DFT results

intermetallic Ni2Au2In (space group C2/c) was studied in AM05, where its electronic DOS in a window of about ±0.4 eV centered on the Fermi energy equals 0.675 states/eV per atom.
Te3As4 (space group R-3m) was studied in r2SCAN+SOC (remark: doubtful), where its electronic DOS in a window of about ±0.4 eV centered on the Fermi energy equals 0.196 states/eV per atom.
Within r²SCAN, the niobium molybdenum silicide NbMoSi (space group Pnma) is found to have an electronic DOS in a window of about ±0.4 eV centered on the Fermi energy of 0.641 states/eV per atom.
A neutral palladium-on-vanadium antisite in intermetallic V2PdCu (space group P4/mmm) (32-atom cell) was studied in HSE06, where its electronic DOS in a window of about ±0.4 eV centered on the Fermi energy equals 0.621 states/eV per atom.
Within optB88-vdW, In substituting for Si in PtNiSi (space group P4/nmm) (1 in 8) is found to have an electronic DOS in a window of about ±0.4 eV centered on the Fermi energy of 0.198 states/eV per atom.
intermetallic Y4Co3Ga (space group Pmm2) was studied in r²SCAN, where its electronic DOS in a window of about ±0.4 eV centered on the Fermi energy equals 0.841 states/eV per atom, its spin polarization ratio near the Fermi energy equals -26.57 % and its highest spin magnetic moment among all atomic sites equals 1.402 μ_B.
Substitutional arsenic on the silicon site in platinum silver silicide Pt5AgSi (space group P4/mmm) (1 in 4) was studied in r2SCAN+SOC, where its electronic DOS in a window of about ±0.4 eV centered on the Fermi energy equals 0.676 states/eV per atom.
A neutral chromium vacancy defect in molybdenum chromium platinum nitride Mo2CrPtN (space group P4/mmm) (30-atom cell) was studied in PBEsol, where its electronic DOS in a window of about ±0.4 eV centered on the Fermi energy equals 0.914 states/eV per atom, its spin polarization ratio near the Fermi energy equals -0.90 %, its net μ_spin per cell equals 2.822 μ_B and its highest spin magnetic moment among all atomic sites equals 1.015 μ_B.